1. Ca2PF (Pmmn, no. 59), (010) facet, 8.5 Å thin film: r2SCAN meta-GGA mean nearest-neighbor separation 2.532 Å, distance between the top and bottom atomic planes of the slab 6.530 Å, shortest interatomic distance d_min 2.244 Å
2. Nb7Ir6 (R-3m, no. 166), (10-11) facet, 13.4 Å thin film: r2SCAN meta-GGA mean nearest-neighbor separation 2.637 Å, distance between the top and bottom atomic planes of the slab 12.79 Å, shortest interatomic distance d_min 2.552 Å
3. Hf3Mn2Ir (P4/mmm, no. 123), (110) facet, 8.9 Å thin film: DFT (PBEsol) mean nearest-neighbor separation 2.672 Å, distance between the top and bottom atomic planes of the slab 6.914 Å, shortest interatomic distance d_min 2.624 Å
4. Hg4ZnSe2Te3 (R3m, no. 160), (11-20) facet, 8.9 Å thin film: r2SCAN meta-GGA mean nearest-neighbor separation 2.642 Å, distance between the top and bottom atomic planes of the slab 7.723 Å, shortest interatomic distance d_min 2.425 Å
5. Pt2B (Fddd, no. 70), (010) facet, 8.6 Å thin film: r2SCAN meta-GGA mean nearest-neighbor separation 2.137 Å, distance between the top and bottom atomic planes of the slab 6.838 Å, shortest interatomic distance d_min 2.079 Å
6. RbIn4I5, (100) thin film, ~11 Å thick ({310} of the parent cubic lattice), outermost In replaced by Tl: DFT (PBEsol) mean nearest-neighbor separation 3.282 Å, thickness t measured between outermost atomic centres 9.577 Å, substituent–host nearest-neighbor distance in the film 3.195 Å
7. Zr2Co2Sn (P4/mbm, no. 127), (100) facet, 3.5 Å thin film: r2SCAN meta-GGA mean nearest-neighbor separation 2.456 Å, distance between the top and bottom atomic planes of the slab 2.170 Å, shortest interatomic distance d_min 2.418 Å
8. Mn6Co5Ni (Immm, no. 71), (001) facet, 6.0 Å thin film: r2SCAN meta-GGA mean nearest-neighbor separation 2.462 Å, distance between the top and bottom atomic planes of the slab 4.188 Å, shortest interatomic distance d_min 2.453 Å